Crystal & Symmetry & Case & Theory & Remark & Result \\
\hline
BaSnF6 & R-3 & potassium-for-barium substitution, in the growth environment that most promotes this defect & r2SCAN with HSE06 band edges & further charges may be stable & midgap formation energy -0.53 eV \\
B3 BeTe(110) surface & - & outermost layer BeTe, subsurface BeTe, from the bulk band edges & hybrid DFT (HSE06) & - & ionization potential (IP) 5.7 eV \\